{"formula": "Nb2In5 intermetallic", "case": "(100) slab, roughly 10 Å in thickness, outermost In sites occupied by Al", "xc": "HSEsol", "calculated band gap [eV]": 0.00}
{"formula": "MgGa2", "case": "(0001) film, about 10 Å thick", "xc": "TASK", "calculated band gap [eV]": 0.00}
{"formula": "Ba4AgAs", "sg": "P2/m", "xc": "DFT-HSE06", "calculated band gap [eV]": 0.00}
{"formula": "Sn3PbSSe2Te", "sg": "I4/mmm", "xc": "DFT (LDA)", "calculated band gap [eV]": 0.00}
{"formula": "ZnCd5Be2S4Te4", "sg": "Cm", "xc": "PBE0", "calculated band gap [eV]": 2.18}
{"formula": "Hf2Pt3Pd intermetallic", "case": "(110) slab, roughly 7 Å in thickness, outermost Pd sites occupied by Rh", "xc": "DFT-HSE06", "calculated band gap [eV]": 0.00}
{"formula": "AgBi2Se3Cl", "sg": "P2_1/m", "case": "(010) facet, thickness t = 4.1 Å", "xc": "DFT-PBEsol", "calculated band gap [eV]": 1.38}
{"formula": "SnAs", "sg": "I4mm", "case": "(100) surface, 7.9 Å film", "xc": "DFT-r2SCAN", "calculated band gap [eV]": 0.00}